(100)-oriented Ti₂Pd₂In surface (P4/mbm), 3.7 Å film / LDA / mean density of states in a window of roughly ±0.2 eV centred on EF: 1.599 states/eV per atom
(001)-oriented Hf₄TaN₄ surface (I4/m), 9.1 Å film / HSE / mean density of states in a window of roughly ±0.2 eV centred on EF: 0.219 states/eV per atom
Pd2B (Pnnm) / r²SCAN+SOC / mean density of states in a window of roughly ±0.2 eV centred on EF: 0.264 states/eV per atom
ScPd₂Ga (P6₃/mmc) / r²SCAN / mean density of states in a window of roughly ±0.2 eV centred on EF: 0.605 states/eV per atom
BaPtGa₃, (100)-oriented film, about 11 Å thick, with In for the outermost Ga / HSE12s / mean density of states in a window of roughly ±0.2 eV centred on EF: 0.481 states/eV per atom
(10-10)-oriented Fe₂Si surface (P-62m), 11.1 Å film / r²SCAN / mean density of states in a window of roughly ±0.2 eV centred on EF: 0.519 states/eV per atom / spin polarization ratio near the Fermi energy: -43.44 % / max. atomic spin moment ms: 2.762 μB
HfOsAs (P-62m), (10-10) surface, 5.6 Å film / GGA-PBEsol / mean density of states in a window of roughly ±0.2 eV centred on EF: 0.636 states/eV per atom
(110)-oriented HfZr₂Ag surface (P4/mmm), 11.1 Å film / HSE12s (remark: doubtful) / mean density of states in a window of roughly ±0.2 eV centred on EF: 0.971 states/eV per atom
Pd₃Au₄Cu (C2/m) / LDA / mean density of states in a window of roughly ±0.2 eV centred on EF: 0.400 states/eV per atom
HfAgCuIn, (110)-oriented film, about 14 Å thick, with Li for the outermost Ag / HSE (remark: doubtful) / mean density of states in a window of roughly ±0.2 eV centred on EF: 0.351 states/eV per atom
ScCuB (Cmcm), (100) surface, 6.8 Å film / r²SCAN / mean density of states in a window of roughly ±0.2 eV centred on EF: 0.635 states/eV per atom
(11-20)-oriented WMo₂Ru₃ surface (P-6m2), 5.5 Å film / GAM / mean density of states in a window of roughly ±0.2 eV centred on EF: 1.127 states/eV per atom